Computed values

Compound, Case, Theory, Remark, "Highest energy along the proposed pathway minus the clean-surface value, both relative to the gas phase [eV]"
reaction Rh(CH2CHCH2)(CO)2* → Rh(CH2CHCH2)(CO)* + CO* on Si-terminated MnP-type RhSi(011) (axes b < a < c) precovered with 12.6 H per nm², slab cell with a surface area of 1.58 nm², r2SCAN+rVV10//rev-vdW-DF2, "the same calculation in rev-vdW-DF2 missed its lab check on clean surfaces' barriers; the surface itself rearranges; the layer rearranges into a higher form than its reference, and a lower one may exist; no saddle was found on the path; the clean surface's value is doubtful", 2.05
surface decomposition of MoO2(acac)2* to MoO(acac)2* + O* on Mo(321) bearing 7.8 H adatoms per nm², "1.67 nm² cell, acac: acetylacetonate", RPBE//rev-vdW-DF2, "the barrier may be far too high, as the path may not begin at the reactant's lowest pose; the clean surface was searched harder than the layer; no saddle was found on the path", 1.71